DFT results

Q: What does DD-PBE0 on HSE06 geometries give for Ir on Ge's site in rutile GeO2 in P42/mnm (charge 0, spin 1/2, about D2h symmetry, nucleus: Ir with 6 O at 1.94 to 1.97 Å, part of the defect and with the most spin)?
A: The atomic spin population (Voronoi partitioning) is 0.694 electrons.

Q: What does r2SCAN on HSE06 geometries give for a boron substitutional on silicon paired with a magnesium substitutional on silicon in beta-Si₃N₄ (charge -2, spin 1/2, about Cs symmetry, nucleus: Si with 4 N at 1.73 to 1.77 Å, 3.19 Å from the atom with the most spin, mean of 2 alike)?
A: The atomic spin population (Voronoi partitioning) is 0.000 electrons.